solid Fe(C20H28) (C20H28 has SMILES CC(C)(C)C([c-]1cccc1)C([c-]1cccc1)C(C)(C)C), molecular crystal, space group C2, 3 formula units per primitive cell, an ordered model of a disordered crystal by PBE0-D4//rev-vdW-DF2 (remark: the same calculation in rev-vdW-DF2 missed its lab check on differences between like compounds) => static sublimation energy (no vibrations) 94.9 kJ/mol, sublimation enthalpy at 298 K (estimated as the static energy minus 2RT) 90.0 kJ/mol, D4 dispersion part of the static sublimation energy 108.4 kJ/mol
rutile TiO2 in P42/mnm, Co on Ti's site, net spin 1 μB at charge 0 and 2 μB at charge -1, in a metastable form at charge -1 by r²SCAN (remark: the same atoms are lower as another defect; a lower electronic state was found; depends on the cell's size; such barriers missed their lab check, and real ones can be far lower) => classical capture barrier from the configuration-coordinate curves (electron capture at charge 0) 0.13 eV, Marcus capture barrier (electron capture at charge 0) 0.14 eV